First-principles data

formula & symmetry & case & theory & remark & mean electron effective mass [m_e] \\
\hline
ScB$_4$N$_5$ & I$\bar{4}$ & - & PBEsol & doubtful & 0.79 \\
TiSOCl$_6$ & P$\bar{1}$ & - & r2SCAN+D3(BJ) & doubtful & 3.12 \\
C$_{14}$H$_4$Se$_{12}$ & P2$_1$ & - & r2SCAN+D3(BJ) & doubtful: two programs disagree under rVV10 & 3.43 \\
Mg$_3$Zn$_3$S$_2$Se$_4$ & P3m1 & at 2 GPa & PBEsol & - & 0.16 \\
Sr$_2$CdO$_2$I$_2$ & C2/m & - & r2SCAN+rVV10 & - & 0.35 \\
scandium indium aluminum nitride ScInAl$_2$N$_4$ & P3m1 & - & LDA & - & 0.29 \\
C6H6BIO2 & P-1 & - & rVV10 & - & 1.72 \\
Al$_3$BP$_4$ & R3m & - & HSE06 & - & 0.35 \\
C2As2F12N2Te4 & P21/c & at 8 GPa & r2SCAN+D3(BJ) & - & 0.67 \\
Mg2Zn3Se5 & Imm2 & - & mTASK & - & 0.23 \\
lanthanum gallium nitride LaGaN$_2$ & P3$_1$21 & -3.6% uniaxial strain along [0001], other dimensions held & HSE06 & - & 1.07 \\
Cu$_2$B$_2$SSe$_3$ & C2 & C2 order with 42% unlike pairs & r2SCAN & - & 0.42 \\